the matlockite-type PbFBr(100) surface (10.4 Å film) was studied in DFT-PBEsol, where its E_surf equals 0.30 J/m².

The (10-10) surface of ZrS (P63/mmc) (11.6 Å film) was studied in WC, where its WF equals 3.71 eV.